Simulation summary

compound	case	theory	remark	result
In-Ga-Zn oxide (amorphous, 5:1:6 metal atomic ratio)	O atom (bonded to 4 Zn at 1.91 to 2.11 Å), pristine, quenched model 4	DFT-r2SCAN	such values missed their lab check; a learned potential made the glass	¹⁷O C_Q -1.99 MHz; EFG tensor asymmetry 0.52
amorphous InGaZnO4 of low density (5.24 g/cm³)	O atom (bonded to 1 In, 1 Ga and 1 Zn; 3.29 Å from the defect) at an O vacancy holding one H (charge -1; as H on metal; the missing O was bonded to 2 Ga and 1 Zn; nearest metals Ga at 1.8 Å, Ga at 1.9 Å, Zn at 2.4 Å, Zn at 3.1 Å and Zn at 3.3 Å)	DFT-r2SCAN	such values missed their lab check; a learned potential made the glass; metals trap two of the electrons, and in HSE06 such forms are almost never as stable as charge +1	¹⁷O C_Q 4.65 MHz; EFG tensor asymmetry 0.43
In-Ga-Zn oxide (amorphous, 2:1:3 metal atomic ratio)	O atom (bonded to 2 In, 1 Ga and 1 Zn; 2.65 Å from the defect) at interstitial H (charge -1; as H on metal; nearest metals Ga at 1.6 Å, Ga at 2.0 Å, Zn at 2.6 Å, Zn at 3.1 Å and In at 3.3 Å)	HSE06 on r2SCAN geometries	such values missed their lab check; a learned potential made the glass; usually not the lowest form at this charge	¹⁷O C_Q 2.38 MHz
amorphous In-Zn oxide (In:Zn = 1:1)	O atom (bonded to 2 In and 2 Zn; 2.56 Å from the defect) at an O vacancy holding two H (charge +2; as one H on metal and a hydroxyl; the missing O was bonded to 4 In; nearest metals In at 1.9 Å, In at 2.2 Å, In at 2.3 Å, In at 2.3 Å and Zn at 3.5 Å)	LAK on r2SCAN geometries	such values missed their lab check; a learned potential made the glass	¹⁷O C_Q -2.05 MHz
amorphous Ga2O3	O atom (bonded to 4 Ga at 1.90 to 2.30 Å), defect-free, quenched sample 3	DFT-r2SCAN	such values missed their lab check; a learned potential made the glass	¹⁷O C_Q 3.86 MHz; EFG tensor asymmetry 0.14
amorphous In-Ga-O with In:Ga = 1:1	O atom (bonded to 3 Ga; 2.81 Å from the defect) at interstitial H (charge -1; as H on metal; nearest metals Ga at 1.6 Å, Ga at 2.0 Å, Ga at 2.8 Å, In at 3.2 Å and In at 3.2 Å)	LAK on r2SCAN geometries	such values missed their lab check; a learned potential made the glass; usually not the lowest form at this charge	¹⁷O C_Q 5.37 MHz
In-Ga-Zn oxide (amorphous, 3:1:2 metal atomic ratio)	O atom (bonded to 2 In and 1 Zn; 2.79 Å from the defect) at an O vacancy holding one H (charge +1; as H on metal; the missing O was bonded to 1 In and 3 Zn; nearest metals Zn at 2.0 Å, In at 2.1 Å, Zn at 2.4 Å, Zn at 2.5 Å and Zn at 3.4 Å)	LAK on r2SCAN geometries	such values missed their lab check; a learned potential made the glass	¹⁷O C_Q 4.24 MHz
In-Ga-Zn oxide (amorphous, 2:1:1 metal atomic ratio)	O atom (bonded to 2 In and 1 Zn; 3.42 Å from the defect) at interstitial H (charge -1; as a hydroxyl; nearest metals Zn at 2.4 Å, Ga at 2.9 Å, In at 2.9 Å, In at 2.9 Å and In at 3.0 Å)	DFT-r2SCAN	such values missed their lab check; a learned potential made the glass; it may ionize in a larger cell; metals trap two of the electrons, and in HSE06 such forms are almost never as stable as charge +1	¹⁷O C_Q 2.33 MHz; EFG tensor asymmetry 0.71
In-Ga-Zn oxide (amorphous, 1:3:6 metal atomic ratio)	O atom (bonded to 1 In, 1 Ga and 2 Zn; 2.26 Å from the defect) at an O vacancy (charge 0; the missing O was bonded to 1 Ga and 3 Zn; nearest metals Zn at 2.1 Å, Zn at 2.1 Å, Zn at 2.5 Å, Ga at 2.6 Å and Ga at 3.1 Å)	LAK on r2SCAN geometries	such values missed their lab check; a learned potential made the glass; the sign means little, as η is near 1	¹⁷O C_Q 0.50 MHz
amorphous In-Ga-Zn oxide (In:Ga:Zn = 3:2:1)	O atom (bonded to 1 In, 1 Ga and 1 Zn at 1.81 to 2.08 Å), defect-free, quenched sample 1	HSE06 on r2SCAN geometries	such values missed their lab check; a learned potential made the glass	¹⁷O C_Q 4.34 MHz
amorphous In-Ga-Zn oxide (In:Ga:Zn = 4:2:3)	O atom (bonded to 1 In, 1 Ga and 1 Zn; 2.55 Å from the defect) at an O vacancy holding two H (charge +2; as one H on metal and a hydroxyl; the missing O was bonded to 3 In; nearest metals In at 2.0 Å, In at 2.2 Å, In at 2.2 Å, Ga at 3.0 Å and Zn at 3.1 Å)	DFT-r2SCAN	such values missed their lab check; a learned potential made the glass; the sign means little, as η is near 1	¹⁷O C_Q -5.11 MHz; EFG tensor asymmetry 0.92
amorphous In-Zn-O with In:Zn = 1:3	O atom (bonded to 1 In and 3 Zn at 1.97 to 2.22 Å), pristine, quenched model 4	HSE06 on r2SCAN geometries	such values missed their lab check; a learned potential made the glass	¹⁷O C_Q -2.45 MHz
amorphous In-Zn-O with In:Zn = 1:2	O atom (bonded to 1 In and 3 Zn; 3.65 Å from the defect) at interstitial H (charge -1; as H on metal; nearest metals Zn at 1.7 Å, Zn at 1.7 Å, Zn at 1.8 Å, Zn at 2.8 Å and In at 3.2 Å)	DFT-r2SCAN	such values missed their lab check; a learned potential made the glass; it may ionize in a larger cell; usually not the lowest form at this charge	¹⁷O C_Q -3.08 MHz; EFG tensor asymmetry 0.32
amorphous Ga-Zn oxide (Ga:Zn = 1:5)	O atom (bonded to 2 Ga and 1 Zn; 2.88 Å from the defect) at interstitial H (charge +1; as a hydroxyl; nearest metals Zn at 2.4 Å, Zn at 2.5 Å, Zn at 2.5 Å, Zn at 2.6 Å and Zn at 2.6 Å)	LAK on r2SCAN geometries	such values missed their lab check; a learned potential made the glass	¹⁷O C_Q 5.43 MHz
In-Ga-Zn oxide (amorphous, 1:3:2 metal atomic ratio)	O atom (bonded to 2 In and 1 Ga; 3.48 Å from the defect) at interstitial H (charge -1; as a hydroxyl; nearest metals Zn at 2.2 Å, Ga at 2.5 Å, Ga at 2.7 Å, In at 2.8 Å and Ga at 3.0 Å)	HSE06 on r2SCAN geometries	such values missed their lab check; a learned potential made the glass; it may ionize in a larger cell; metals trap two of the electrons, and in HSE06 such forms are almost never as stable as charge +1; includes a lasting rearrangement of the glass	¹⁷O C_Q 5.39 MHz
In-Ga-Zn oxide (amorphous, 4:1:1 metal atomic ratio)	O atom (bonded to 4 In; 3.29 Å from the defect) at interstitial H (charge +1; as a hydroxyl; nearest metals Ga at 2.4 Å, In at 2.7 Å, In at 2.7 Å, Ga at 2.9 Å and Ga at 3.1 Å)	LAK on r2SCAN geometries	such values missed their lab check; a learned potential made the glass; the sign means little, as η is near 1	¹⁷O C_Q 2.36 MHz
In-Ga-Zn oxide (amorphous, 1:2:1 metal atomic ratio)	O atom (bonded to 1 In and 2 Ga; 2.87 Å from the defect) at an O vacancy holding one H (charge -1; as H on metal; the missing O was bonded to 1 In and 2 Ga; nearest metals In at 1.6 Å, Ga at 1.7 Å, Ga at 2.0 Å, Zn at 3.4 Å and In at 3.8 Å)	DFT-r2SCAN	such values missed their lab check; a learned potential made the glass; metals trap two of the electrons, and in HSE06 such forms are almost never as stable as charge +1	¹⁷O C_Q 5.50 MHz; EFG tensor asymmetry 0.29
amorphous In-Ga-O with In:Ga = 1:2	O atom (bonded to 3 In and 1 Ga; 3.35 Å from the defect) at an O vacancy (charge 0; the missing O was bonded to 2 In and 2 Ga; nearest metals Ga at 1.5 Å, In at 1.9 Å, In at 2.3 Å, Ga at 2.5 Å and Ga at 3.4 Å)	LAK on r2SCAN geometries	such values missed their lab check; a learned potential made the glass	¹⁷O C_Q -2.32 MHz
In-Ga-Zn oxide (amorphous, 1:1:4 metal atomic ratio)	O atom (bonded to 2 Ga and 1 Zn at 1.85 to 1.92 Å), pristine, quenched model 1	r2SCAN with semicore states	such values missed their lab check; a learned potential made the glass	¹⁷O C_Q 5.59 MHz
amorphous In-Ga-Zn oxide (In:Ga:Zn = 1:1:2)	O atom (bonded to 2 Ga and 1 Zn; 3.72 Å from the defect) at an O vacancy (charge 0; the missing O was bonded to 1 In, 1 Ga and 2 Zn; nearest metals Zn at 1.8 Å, Ga at 2.1 Å, In at 2.5 Å, Zn at 2.6 Å and Zn at 2.9 Å)	LAK on r2SCAN geometries	such values missed their lab check; a learned potential made the glass	¹⁷O C_Q 4.09 MHz
amorphous In-Ga-Zn oxide (In:Ga:Zn = 5:1:3)	O atom (bonded to 3 In; 3.32 Å from the defect) at an O vacancy holding two H (charge 0; as two H on metals; the missing O was bonded to 3 In and 1 Zn; nearest metals In at 2.0 Å, In at 2.5 Å, Zn at 2.5 Å, In at 2.7 Å and In at 2.8 Å)	DFT-r2SCAN	such values missed their lab check; a learned potential made the glass; includes a lasting rearrangement of the glass	¹⁷O C_Q 6.03 MHz; EFG tensor asymmetry 0.40
In-Ga-Zn oxide (amorphous, 3:1:1 metal atomic ratio)	O atom (neighbours Ga at 1.87 Å (which has 4 O), Ga at 1.91 Å (4 O), In at 2.22 Å (6 O), In at 2.46 Å (6 O); 2.22 Å from the defect) at an O vacancy (charge +2; the missing O was bonded to 1 In and 2 Ga; nearest metals Ga at 2.0 Å, In at 2.1 Å, Ga at 2.3 Å, Zn at 2.7 Å and In at 3.4 Å)	DFT-r2SCAN	such values missed their lab check; a learned potential made the glass	¹⁷O C_Q 2.59 MHz; EFG tensor asymmetry 0.56
In-Ga-Zn oxide (amorphous, 2:2:1 metal atomic ratio)	O atom (bonded to 3 In and 1 Ga at 2.02 to 2.20 Å), pristine, quenched model 5	DFT-r2SCAN	such values missed their lab check; a learned potential made the glass	¹⁷O C_Q -2.50 MHz; EFG tensor asymmetry 0.75
In-Ga-Zn oxide (amorphous, 2:1:2 metal atomic ratio)	O atom (bonded to 3 In; 2.96 Å from the defect) at an O vacancy holding two H (charge +2; as one H on metal and a hydroxyl; the missing O was bonded to 3 In and 1 Ga; nearest metals Ga at 1.8 Å, In at 2.3 Å, In at 2.5 Å, In at 2.5 Å and Ga at 3.6 Å)	LAK on r2SCAN geometries	such values missed their lab check; a learned potential made the glass	¹⁷O C_Q 5.02 MHz